Calculated properties

* a 5-layer stack of WSe2 in AbA BcB CaC BcB AbA stacking, sites lettered from the bottom, anions in capitals: rev-vdW-DF2 (remark: not checked against measurements) difference in mean electrostatic potential at the atomic sites (layer 2 minus layer 1, counted from the bottom) -42.7 mV, difference in mean electrostatic potential at the atomic sites (layer 3 minus layer 2, counted from the bottom) -51.4 mV, difference in mean electrostatic potential at the atomic sites (layer 4 minus layer 3, counted from the bottom) 51.4 mV, difference in mean electrostatic potential at the atomic sites (layer 5 minus layer 4, counted from the bottom) 42.7 mV
* a 4-layer stack of WS2 in AbA CaC BcB CbC stacking, sites lettered from the bottom, anions in capitals: rev-vdW-DF2 with spin-orbit coupling (remark: not checked against measurements) difference in mean electrostatic potential at the atomic sites (layer 2 minus layer 1, counted from the bottom) 68.5 mV, difference in mean electrostatic potential at the atomic sites (layer 3 minus layer 2, counted from the bottom) 60.0 mV, difference in mean electrostatic potential at the atomic sites (layer 4 minus layer 3, counted from the bottom) -8.4 mV
* 5-layer stack of BN in Ab Ca Bc Ca Ab stacking, sites lettered from the bottom, anions in capitals: rev-vdW-DF2 with spin-orbit coupling (remark: not checked against measurements) difference in mean electrostatic potential at the atomic sites (layer 2 minus layer 1, counted from the bottom) -108.2 mV, difference in mean electrostatic potential at the atomic sites (layer 3 minus layer 2, counted from the bottom) -135.0 mV, difference in mean electrostatic potential at the atomic sites (layer 4 minus layer 3, counted from the bottom) 135.0 mV, difference in mean electrostatic potential at the atomic sites (layer 5 minus layer 4, counted from the bottom) 108.2 mV
* 4-layer stack of H-MoTe2 in AbA BcB CaC BcB stacking, sites lettered from the bottom, anions in capitals: r2SCAN+rVV10 (remark: not checked against measurements) difference in mean electrostatic potential at the atomic sites (layer 2 minus layer 1, counted from the bottom) -44.9 mV, upward e⁻ transfer (layer 1 → layer 2) 1.44 ×10¹² cm⁻², difference in mean electrostatic potential at the atomic sites (layer 3 minus layer 2, counted from the bottom) -49.9 mV, upward e⁻ transfer (layer 2 → layer 3) 1.55 ×10¹² cm⁻², difference in mean electrostatic potential at the atomic sites (layer 4 minus layer 3, counted from the bottom) 41.8 mV, upward e⁻ transfer (layer 3 → layer 4) -1.44 ×10¹² cm⁻²